First-principles data

## H interstitial close to the Si(001)/Si₄O₅N₂ interface, 1.3 Å into the Si from interface 1, bonded to 1 N at charge +1, bonded to 1 Si at charge -1, Fermi level at the VBM of Si, against H2 molecules
HISS results
remark: one site in one model; its rebonding leaves an atom further out short of a bond; not checked against measurements
E_form(q = 0): 1.21 eV

## Ga_As near the interface of pseudomorphic In₀.₅Ga₀.₅As on InP(001), 3.8 Å into the In0.5Ga0.5As from interface 1, at a site bonded to 2 Ga + 2 In, Fermi level at the VBM of In0.5Ga0.5As, against α-Ga and grey As
HISS results
remark: one site in one model; a hybrid's energy for a metal is a doubtful reference; not checked against measurements
E_form(q = +2): 2.65 eV
E_form(q = +1): 2.40 eV
E_form(q = 0): 2.46 eV
E_form(q = -1): 2.99 eV
E_form(q = -2): 3.90 eV

## an O vacancy near the interface of SiO2 on the polar faces of Al0.25Ga0.75N, 5.8 Å into the amorphous SiO2 from interface 2, the N face, (000-1), of Al0.25Ga0.75N against SiO2, at a site bonded to 2 Si, Fermi level at the VBM of Al0.25Ga0.75N, against O2 molecules
HISS results
remark: one site in one model; a nearby site is lower; a lower state of another sort isn't counted; not checked against measurements
E_form(q = +1): 4.05 eV

## Cl on O's site in amorphous In-Ga-Zn oxide (In:Ga:Zn = 1:1:2), at an O site originally bonded to In at 2.04 Å, Zn at 2.07 Å, Zn at 2.10 Å, In at 2.17 Å, Fermi level at the conduction band minimum, against ½Cl2 and ½O2
DD-PBE0 results
remark: a learned potential made the glass; not checked against measurements; one site in one model; includes a lasting rearrangement of the glass
E_form, charge state +1: 0.86 eV

## a Ga vacancy near the interface of HfO2 on GaN(0001), 6.1 Å into the GaN from interface 1, the Ga face, (0001), of GaN against HfO2, at a site bonded to 4 N, Fermi level at the VBM of GaN, against α-Ga
HSE results
remark: one site in one model; not converged with the cell's size; an unsure charge correction; a hybrid's energy for a metal is a doubtful reference; not checked against measurements
E_form(q = -2): 10.76 eV
E_form(q = -3): 12.41 eV

## Ni(CH2CHCH)Cp adsorbed on Ni/Si-terminated NiSi(010) (axes b < a < c)
rev-vdW-DF2 results
remark: this method missed its lab check; an adsorbate's ring lies on the surface, and has nearly left its metal
energy of formation from Ni(s), CH₄(g) and H₂(g): 6.98 eV

## CHCHC adsorbed on Ni-terminated δ-Ni₂Si(100) (axes b < a < c) precovered with 15.3 Si per nm², surface cell area 1.05 nm²
optB88-vdW//rev-vdW-DF2 results
remark: the same calculation in rev-vdW-DF2 missed its lab check on clean surfaces
formation energy w.r.t. CH₄(g) + H₂(g): 3.53 eV
change in adsorption energy relative to the clean surface (positive = weaker binding): -0.22 eV

## cyclo[CCH₂CH₂CHCHCH₂CH₂CH] adsorbed on Ir (111) pre-dosed with 3.7 N per nm², surface cell area 1.61 nm²
RPBE//rev-vdW-DF2 results
remark: the same calculation in rev-vdW-DF2 missed its lab check on clean surfaces
formation energy w.r.t. CH₄(g) + H₂(g): 9.68 eV

## COOH on (CH₃)₃CN-precovered Mo(110) (2.9 (CH₃)₃CN/nm²), surface cell area 1.75 nm²
rev-vdW-DF2 results
remark: this method missed its lab check on clean surfaces
E_f [H₂O(g)/CH₄(g)/H₂(g) reference]: 0.72 eV

## near-interfacial O_i defect in an a-Al₂O₃/a-In₃GaZn₂O₈ stack, 2.6 Å into the amorphous In3GaZn2O8 from interface 2, bonded to 1 O + 1 Zn at charge +1, bonded to 1 Ga + 1 In + 1 Zn at charge -2, Fermi level at the VBM of amorphous In3GaZn2O8, against O2 molecules
r²SCAN results
remark: one site in one model; its depth differs with its charge; not checked against measurements
E_form(q = -1): 1.21 eV
E_form(q = -2): 1.75 eV

## atomic H adsorbed on Si-terminated Mo3Si(110) precovered with 3.0 CO per nm², 1.35 nm² cell
RPBE//rev-vdW-DF2 results
remark: the same calculation in rev-vdW-DF2 missed its lab check on clean surfaces
E_form (ref. H₂(g)): 0.05 eV
change in adsorption energy relative to the clean surface (positive = weaker binding): -0.02 eV

## amorphous gallium tin oxide (Ga:Sn = 1:1 in atomic ratio) with interstitial hydrogen, averaged over sites, Fermi level at E_C, chemical potential from ½H₂
HSE06 (relaxed in HSE06) results
remark: a learned potential made the glass; not checked against measurements
E_form, charge state +1: -0.81 eV
formation energy E_form at net charge -1, using only hydride-type structures at net charge -1: 1.15 eV

## cyclic adsorbate cyclo[CH₂CHCHCHCHCH] on a Pt(111) slab
optB88-vdW//rev-vdW-DF2 results
remark: the same calculation in rev-vdW-DF2 missed its lab check
formation energy w.r.t. CH₄(g) + H₂(g): 4.32 eV

## Si-terminated PtSi(011) (axes b < a < c) with 7.6 F per nm² preadsorbed plus adsorbed atomic H, surface cell area 1.58 nm²
RPBE//rev-vdW-DF2 results
remark: the same calculation in rev-vdW-DF2 missed its lab check on clean surfaces; the surface itself rearranges; the layer rearranges into a lower form than its reference; an adsorbed state may be short-lived; the layer has a lower arrangement that the search missed; may include a further rebuilding of the surface
E_form (ref. H₂(g)): 0.15 eV
change in adsorption energy relative to the clean surface (positive = weaker binding): 0.75 eV

## Hf(NH₃)Br₂ adsorbate on the Hf/N-terminated HfN(100) facet
r2SCAN+rVV10//rev-vdW-DF2 results
remark: the same calculation in rev-vdW-DF2 missed its lab check
E_f (vs. Hf(s), HBr(g), NH₃(g), H₂(g)): -5.90 eV

## Al(acac)Cl adsorbed on Al/Ru-terminated RuAl(110), acac: acetylacetonate
rev-vdW-DF2 results
remark: this method missed its lab check
formation energy relative to Al(s), CH₄(g), H₂O(g), HCl(g) and H₂(g): 0.12 eV